Computed values

crystal, symmetry, theory, remark, onset of direct absorption at 1 per μm [eV], calculated onset above band gap [eV], onset of direct absorption at 10 per μm [eV], direct absorption at 589 nm [per μm], efficiency of an ideal solar cell 0.5 μm thick by direct absorption [%]
C₂₈H₁₈N₆O₁₀Zn₂, #2, r2SCAN+rVV10 shifted to the HSE06 gap, -, 3.70, 0.46, 3.77, 0.00, 0.8
C₁₃H₁₄N₄OS, #4, r2SCAN+rVV10 shifted to the HSE06 gap, -, 3.85, 0.04, 3.87, 0.00, 0.2
Na₂LaReN₄, #31, r2SCAN shifted to the HSE06 gap, -, 3.62, 0.06, 3.74, 0.00, 0.8
K₂CN₂, #12, r2SCAN shifted to the HSE06 gap, -, 5.12, 0.51, 5.77, 0.00, 0.0
Cs2KF3, Immm, r2SCAN shifted to the HSE06 gap, -, 7.72, 0.32, 8.44, 0.00, 0.0
NaVOF₄·H₂O, #33, r2SCAN shifted to the HSE06 gap, -, 5.21, 0.05, 6.30, 0.00, 0.0
Tl₂ReO₂F₄, #12, r2SCAN+rVV10 shifted to the HSE06 gap, -, 3.29, 0.07, 4.87, 0.00, 0.7
TlLaP₂S₆, #14, r2SCAN+rVV10 shifted to the HSE06 gap, -, 3.58, 0.09, 3.96, 0.00, 0.9
BaHgCdBr₆, #149, r2SCAN+rVV10 shifted to the HSE06 gap, -, 3.70, 0.38, 4.11, 0.00, 0.7
Na₂DyHoS₄, #10, r2SCAN shifted to the HSE06 gap, 4f levels left out, 4.01, 0.81, 4.07, 0.00, 0.0
C₉H₁₁CuNO₃, #2, r2SCAN+rVV10 shifted to the HSE06 gap, -, 4.16, 0.02, 4.16, 0.00, 0.0
Ba₄La₂Ti₃Nb₂O₁₈, #166, r2SCAN shifted to the HSE06 gap, -, 4.00, 0.17, 4.47, 0.00, 0.0